antipolar orthorhombic (Pbca) Hf0.5Zr0.5O2, clamped to the polar phase's (101) plane at +1% biaxial strain, in its own lowest orientation, one quasi-random Hf16Zr16O64 cell / PBEsol (remark: not checked against measurements) / total energy relative to the ferroelectric orthorhombic (Pca2_1) film: -10.2 meV per formula unit
tetragonal polymorph of ZrO2 (P42/nmc), in-plane lattice fixed to the polar phase's (101) plane at -3% biaxial strain, most stable orientation of this phase / r2SCAN (remark: the same calculation in r2SCAN+rVV10 missed its lab check) / total energy relative to the ferroelectric orthorhombic (Pca2_1) film: 22.1 meV per formula unit